DFT results

| Formula | Space group | Functional | Result |
|---|---|---|---|
| Na2NpF8 | I4/mmm | r2SCAN+U | average net Bader charge per Na atom 0.92 e; average net Bader charge per Np atom 3.22 e; average net Bader charge per F atom -0.63 e |
| VMnK2Cl6 | P2_1/c, #14 | r2SCAN+U | average net Bader charge per K atom 0.87 e; average net Bader charge per Mn atom 1.48 e; average net Bader charge per V atom 1.45 e; average net Bader charge per Cl atom -0.78 e |
| Zn8Mg3Ba3 | Immm, #71 | DFT (r2SCAN) | average net Bader charge per Ba atom 1.11 e; average net Bader charge per Mg atom 0.88 e; average net Bader charge per Zn atom -0.75 e |
| RbPb2LaBr8 | P2/m | r2SCAN+rVV10 | average net Bader charge per Rb atom 0.84 e; average net Bader charge per Pb atom 1.24 e; average net Bader charge per La atom 2.03 e; average net Bader charge per Br atom -0.67 e |
| NaSbPo2 | C2/c, #15 | r2SCAN+rVV10 | average net Bader charge per Na atom 0.83 e; average net Bader charge per Sb atom 0.34 e; average net Bader charge per Po atom -0.59 e |
| GaSr5Ge2 | I4/mcm, #140 | DFT (r2SCAN) | average net Bader charge per Sr atom 1.23 e; average net Bader charge per Ga atom -2.38 e; average net Bader charge per Ge atom -1.88 e |
| LaY6Te8 | Fm-3m | r2SCAN+rVV10 | average net Bader charge per La atom 1.54 e; average net Bader charge per Y atom 1.69 e; average net Bader charge per Te atom -1.46 e |
| Pt4Er3 | R-3, #148 | DFT (r2SCAN) | average net Bader charge per Er atom 1.71 e; average net Bader charge per Pt atom -1.28 e |
| Al3Ni2Mg2 | C2/m, #12 | DFT (r2SCAN) | average net Bader charge per Mg atom 1.57 e; average net Bader charge per Ni atom -3.14 e; average net Bader charge per Al atom 1.05 e |
| AlZnCu | Pnma, #62 | DFT (r2SCAN) | average net Bader charge per Cu atom -1.07 e; average net Bader charge per Zn atom -0.26 e; average net Bader charge per Al atom 1.33 e |
| BiPd2 | I4/mmm, #139 | DFT (r2SCAN) | average net Bader charge per Pd atom -0.27 e; average net Bader charge per Bi atom 0.53 e |
| Y5RuRh4 | P4/mmm | DFT (r2SCAN) | average net Bader charge per Y atom 1.59 e; average net Bader charge per Ru atom -1.62 e; average net Bader charge per Rh atom -1.58 e |